- Ba3Sn2O7 (space group I4/mmm): HSE electron complexity factor (HSE06) 1, HSE06 electron effective mass along the lightest direction 0.32 m₀, m_e* (HSE06, heaviest direction) 0.59 m₀, min[E_CB2(k) − E_CB1(k)] for k near the CBM (HSE06) 1.88 eV, assured electron complexity factor (HSE06) 1, assured HSE06 electron DOS effective mass 0.38 m₀
- antiperovskite Co3InN, (100) slab: r²SCAN (remark: on the CoIn side of (100), next to Co and In) adsorption energy ΔE_ads of NH3 dissociated into neighboring fragments, calculated with r2SCAN 0.26 eV
- monoclinic Sc2Se2S (space group #12), zinc interstitial: the study of a defect (r2SCAN, against HSE06's band edges) defect formation energy E_f (E_F at midgap, most favorable chemical potentials) -0.08 eV, formation energy of the interstitial with the Fermi level at midgap, referenced to the pure element -0.24 eV
- orthorhombic Cd2TeS (space group #33): r2SCAN+rVV10 volume 29.4 Å^3/atom
- orthorhombic NdPd2Si (space group #62): r²SCAN density 8.64 g/cm^3, energy relative to competing phases 0 meV atom⁻¹, total density of states (TDOS) at E_F 0.40 per eV per atom
- cubic La3Al5O12 (space group #230): HSE calculated E_g (direct) 5.24 eV, density 5.21 g/cm^3, energy relative to competing phases 55 meV atom⁻¹
- rhombohedral silver nitrate (space group #161): r²SCAN total magnetic moment per atom 0.00 Bohr magnetons per atom
- tetragonal YNbSi (space group #129): GGA-PBEsol average vacancy-set energy 2.75 eV
- tetragonal BaMg4Ge2 (space group #136): r²SCAN volume 24.2 Å^3/atom
- SrCo2(AsO4)2 (space group I41cd): r2SCAN+U max. atomic moment 2.61 Bohr magnetons, magnetic polarization J 0.00 T, FM stabilisation energy against the most favourable competing order -5 meV per magnetic atom
- monoclinic Sr3CaTi4O12 (space group #6), (100) slab: r²SCAN surface energy γ 1.22 J m⁻²
- monoclinic SiSeS (space group #14), chromium substituting for silicon: the study of a defect (r2SCAN+rVV10, against HSE06's band edges) defect formation energy E_f (E_F at midgap, most favorable chemical potentials) 1.43 eV